compound; system; theory; remark; length of the breaking Ni-O bond in the transition state [Å]; transition-state imaginary-mode wavenumber with immobile slab atoms, sign dropped [1/cm]; total net Bader charge of the adsorbed species in the TS geometry [e]; ZPVE correction to the forward barrier height [eV]
reaction Ni(dmap)2* → Ni(dmap)* + dmap* on Ni/Si-terminated NiSi(111); dmap: 1-dimethylamino-2-propoxide; rev-vdW-DF2; "the surface itself rearranges; DFT didn't follow the whole path"; 2.47; 20; -1.54; -0.03